crystal	space group	system	theory	remark	result	experiment
Ni₅Pd₂Pt₂	C2/m	(100) surface, 20.8 Å thick film	DFT-r2SCAN	-	work function 4.65 eV	-
In₆OsFe	Pmn2₁	-	DFT-r2SCAN	-	electron effective mass 0.78 electron masses	-
MoTa₅	Cmmm	(010) surface, 13.8 Å thick film	DFT-r2SCAN	-	surface energy 2.69 J/m²	-
ordered Hf₀.₇₅Ti₀.₂₅SeTe	P3m1	-	r2SCAN+D3(BJ)	-	density of states within about 0.4 eV of the Fermi level 0.302 states/eV per atom	-
Nb₄BSi	P4/mcc	-	DFT-HSE06	-	density of states within about 0.4 eV of the Fermi level 0.362 states/eV per atom	-
GaHgSbTe	R3m	(11-20) surface, 8.9 Å thick film	DFT-r2SCAN	-	ionization energy 5.04 eV	-
CuMgAs	P6₃mc	-	DFT-PBEsol	-	elastic constant C44 40.35 GPa; Poisson's ratio (Hill average) 0.337; longitudinal speed of sound in a polycrystal 4.806 km/s; transverse speed of sound in a polycrystal 2.384 km/s; elastic Debye temperature 315.3 K	-
ordered Ga₀.₇₅Al₀.₂₅BN₂	P3m1	-	DFT-PBEsol	-	bulk modulus 249 GPa	-
SnNa₂Cl₄	Cmmm	-	DFT-PBEsol	-	volume 26.5 Å³ per atom	-
Cd4ZnSeTe4	Cm	neutral Te vacancy (site 3 of 4), 30-atom cell, from the pure elements	DFT-PBEsol	-	formation energy 2.53 eV	-
MoSnO₄	I4₁md	substitutional W impurity at the Mo site (W_Mo), 1 in every 4 substituted	r2SCAN+D3(BJ)	not the ground state; doubtful: it includes the strain energy of another functional's geometry	substitution energy -0.05 eV	-
P₄N₃Cl₁₁	R3	substitutional S impurity at the N site (S_N), 1 in every 6 substituted	DFT-r2SCAN	-	net spin moment of the cell 1 μB; largest spin moment on one atom 0.232 μB	-
Ti2TaNb8	C2/m	(100) surface, 11.6 Å film	BEEF-vdW	doubtful: it includes the strain energy of another functional's geometry	surface energy 2.30 J/m²	-
columbite-type SnO₂	-	(110) surface, 7.3 Å thick film	DFT-r2SCAN	-	ionization energy 7.60 eV	SnO2 (P42/mnm): ionisation energy 8.6 eV
Y3PtIn5	P31m	Zn substituting for In (9-fold site), 1 in 15	DFT-PBEsol	-	density of states within about 0.4 eV of the Fermi level 0.351 states/eV per atom	-
TiO₂-II	Pbcn	substitutional Co impurity at the Ti site (Co_Ti), 12.5% Co-doped	HSE12	-	calculated gap between filled and empty levels 1.955 eV; net spin moment of the cell 1 μB; largest spin moment on one atom 1.276 μB	-
Ag₃TeSeS₂F	Cm	-	SevenNet-0 (machine-learned potential)	-	volume 24.4 Å³ per atom	-
In₂PdHf	P4/mmm	substitutional Ga impurity at the In site (Ga_In), 1 in every 16 substituted	DFT-PBEsol	-	density of states within about 0.4 eV of the Fermi level 0.414 states/eV per atom	-
SbSe₂	C2/m	-	r2SCAN+D3(BJ)	-	volume 27.4 Å³ per atom	-
HfTeH₂	R3m	substitutional I impurity at the Te site (I_Te), 1 in every 16 substituted	SevenNet-0 (machine-learned potential)	-	substitution energy 0.17 eV	-
Co₂BaF₆	P-31m	(11-20) surface, 10.6 Å thick film	DFT-HSE06	-	magnetic moment 0.67 μB per atom	-
Hg2SiTe4	I-42m	(101) surface, 11.1 Å film	HISS	-	ionization energy 5.92 eV	-
Ti₂C	P-3m1	-	SevenNet-0 (machine-learned potential)	-	volume 13.3 Å³ per atom	-
ordered MgZr₀.₂₅Ti₀.₇₅O₃	P-1	-	DFT-PBEsol	doubtful: the cell and its end members may not have kept one structure	energy of mixing from MgTiO3 and MgZrO3 in the Pnma structure 9.998 meV/atom	-
Sc₃Y₄	I4/mmm	(101) surface, 13.6 Å thick film	optPBE-vdW	-	work function 3.26 eV	-
Cs3Na3As2	R-3m	Mg substituting for Na, 1 in 12	DFT-r2SCAN	-	lattice constant a 6.815 Å; lattice constant c 24.80 Å; mean distance from the doped site to its 2 nearest neighbours 2.510 Å; change in volume per atom 1.805 %	-
orthorhombic CoLa₂O₄	-	substitutional P impurity at the O site (P_O) (6-fold site), 1 in every 16 substituted	DFT-r2SCAN	doubtful	net spin moment of the cell 9.001 μB	-
Cd2ZnWO6	P21/c	(010) surface, 11.0 Å film	DFT-HSE06	-	calculated band gap 3.78 eV	-
Fe₃B₇O₁₃Cl	R3c	neutral B-site vacancy (V_B) (site 2 of 3), 48-atom cell, μi = μi(pure element)	DFT (LDA)	doubtful: it includes the strain energy of another functional's geometry	formation energy 5.52 eV	-
Mo₃TaSe₈	P-6m2	substitutional Te impurity at the Se site (Te_Se) (site 4 of 4), 1 in every 24 substituted	r2SCAN+rVV10	doubtful: it includes the strain energy of another functional's geometry	substitution energy 0.71 eV	-
Ti₅Ge₃	P-31m	substitutional Ga impurity at the Ge site (Ga_Ge), 1 in every 18 substituted	DFT (LDA)	-	density of states within about 0.4 eV of the Fermi level 0.767 states/eV per atom	-
Cu₃MoTi₄	P4/mmm	substitutional Mn impurity at the Mo site (Mn_Mo), 1 in every 4 substituted	PET-OMat-S (machine-learned potential)	-	substitution energy -0.29 eV	-